Simulation summary

ZrF4, sheet
functional: PBEsol
a-axis length: 4.953 Å
distance between the outermost atomic planes: 2.193 Å

Fr4TlBr5 (I4), (100) surface, 11.3 Å film
functional: MS0
remark: doubtful: it includes the strain energy of another functional's geometry
specific surface energy: 0.1 J/m²

ordered Rb<sub>0.8</sub>K<sub>0.2</sub>F (100) surface (#139), 7.9 Å thick film
functional: r2SCAN
EA: 0.4 eV

CeNi2 (Fd-3m), Gd substituting for Ce, 1 in 8
functional: PBEsol+SOC
DOS within ~0.4 eV of E<sub>F</sub>: 2.001 states/eV per atom
total spin moment per cell: 6.633 μ_B
largest on-site spin moment: 6.733 μ_B
largest orbital moment magnitude on any atom: 0.047 μ_B

Al<sub>4</sub>CoNi<sub>2</sub> (#166)
functional: rev-vdW-DF2
remark: doubtful: it includes the strain energy of another functional's geometry
formation energy per atom: -0.6 eV/atom

GeSi<sub>2</sub> (#53), neutral silicon monovacancy (next to 4 Si), 24-atom supercell
functional: PBEsol
remark: doubtful
theoretical energy gap between occupied and unoccupied states: 0.000 eV

Br<sub>6</sub>NaRbTe (11-20) surface (#149), 11.0 Å thick film
functional: rMS-RPBEl
remark: doubtful: it includes the strain energy of another functional's geometry
specific surface energy: 0.2 J/m²

Ag<sub>3</sub>InMg<sub>2</sub> (10-10) surface (#164), 16.2 Å thick film
functional: HSE06
remark: doubtful: it includes the strain energy of another functional's geometry
specific surface energy: 0.9 J/m²

BrSbSr<sub>2</sub> (#141)
functional: GLLB-SC
remark: doubtful
effective mass of electrons: 0.44 m0

Cl<sub>2</sub>OSU (#160)
functional: LDA+U
theoretical E<sub>g</sub>: 2.4 eV

ordered Cd<sub>0.8</sub>Hg<sub>0.2</sub>S<sub>0.4</sub>Se<sub>0.6</sub> (11-20) surface (#160), 8.5 Å thick film
functional: PBEsol
valence band maximum below the vacuum level: 5.7 eV

IrNb<sub>5</sub>Rh<sub>4</sub> (101) surface (#123), 11.2 Å thick film
functional: HISS
remark: doubtful: it includes the strain energy of another functional's geometry
specific surface energy: 2.7 J/m²